Relaxed structures from a DFT study of an extra Br atom in amorphous TaN

They can include metastable forms, forms that only their symmetry keeps from distorting, and reference structures, such as a clean host or a free molecule. Many lattices were held, and may come from another functional. Learned potentials proposed many of the starting structures, and made any amorphous part.

A cell of the glass after its guest was taken out (56 N and 56 Ta atoms), relaxed in r2SCAN:
112
Lattice="10.9836 0.1176 -0.1858 0.1194 11.182 0.0872 -0.1883 0.0863 11.0105" pbc="T T T"
Ta 9.23 3.343 -0.043
N 1.525 9.697 0.222
Ta 4.52 11.047 0.179
Ta 7.109 5.606 0.291
N 8.476 10.106 0.267
N 2.211 5.769 0.524
N 10.12 1.448 0.616
Ta 1.183 0.532 0.679
Ta 4.237 5.075 0.763
N 5.644 1.331 0.916
N 9.524 6.263 0.899
Ta 1.266 3.986 1.124
Ta 8.546 8.123 1.126
Ta 5.281 7.85 1.281
Ta 3.513 2.085 1.371
N 8.11 4.078 1.439
N 10.566 8.751 1.433
N 5.701 9.815 1.401
Ta 0.594 6.81 1.547
Ta 6.344 3.094 1.639
Ta 9.859 10.668 1.697
N 3.08 11.144 1.918
N 1.498 2.17 2.144
N 7.036 6.904 2.118
Ta 7.138 11.079 2.186
Ta 1.598 9.307 2.271
N 4.475 3.716 2.391
N 4.184 6.423 2.374
Ta 10.467 2.104 2.679
N 0.65 5.013 2.749
Ta 9.547 4.997 2.656
N 8.341 9.363 2.792
N 8.873 0.784 2.944
Ta 5.829 5.42 3.224
Ta 4.639 10.325 3.186
N 1.357 7.654 3.456
N 5.888 0.683 3.634
Ta 2.145 0.835 3.718
N 6.632 3.573 3.745
Ta 6.903 8.26 3.77
Ta 3.567 7.57 3.919
N 9.296 3.337 3.965
N 2.669 9.729 4.045
Ta 4.751 2.435 4.094
Ta 7.682 1.869 4.204
N 9.639 5.929 4.496
Ta 0.832 5.985 4.522
N 0.227 1.163 4.635
N 2.74 2.558 4.655
Ta 9.78 10.798 4.691
N 5.158 8.963 4.779
N 6.648 6.51 4.941
N 2.971 5.807 4.997
Ta 7.961 4.714 5.126
Ta 0.957 8.839 5.347
N 9.878 8.88 5.305
Ta 6.555 10.709 5.488
N 0.462 4.306 5.634
Ta 10.3 2.711 5.75
Ta 4.932 5.41 5.893
Ta 3.587 9.991 5.879
Ta 2.353 3.955 6.009
Ta 0.878 0.182 6.446
Ta 3.301 1.517 6.416
N 0.878 7.009 6.399
Ta 5.999 7.99 6.492
N 4.957 0.158 6.606
N 6.317 4.024 6.701
Ta 10.249 5.628 6.688
Ta 8.495 0.656 6.883
Ta 5.948 2.074 6.88
Ta 2.996 7.058 6.86
N 1.304 2.3 7.025
N 8.276 5.508 6.986
Ta 8.811 8.977 6.955
N 4.216 8.64 7.406
N 3.518 4.915 7.465
N 0.791 9.532 7.532
N 9.68 2.085 7.722
N 5.744 6.392 7.85
N 2.778 11.188 7.768
Ta 8.161 3.593 7.952
N 9.686 7.315 8.063
N 4.491 2.386 8.383
Ta 0.727 7.727 8.406
N 0.609 5.319 8.549
Ta 7.694 6.713 8.528
Ta 4.641 10.417 8.527
Ta 0.226 3.213 8.621
N 8.978 10.4 8.599
Ta 5.317 4.548 8.717
N 2.736 7.056 8.938
Ta 1.678 10.327 9.28
Ta 2.543 4.976 9.369
Ta 4.805 7.588 9.371
Ta 2.798 1.908 9.504
Ta 9.793 0.93 9.608
Ta 7.316 9.553 9.589
N 0.792 1.252 9.656
N 8.176 4.946 9.725
N 8.012 2.117 9.784
Ta 10.076 5.932 9.812
N 6.058 11.098 9.779
Ta 6.085 1.994 9.883
N 3.614 9.382 9.974
Ta 10.311 9.4 10.282
N 0.284 7.426 10.48
N -0.12 3.944 10.591
N 6.725 7.778 10.581
N 5.697 3.991 10.726
Ta 2.329 7.984 10.802
N 2.878 3.533 10.871
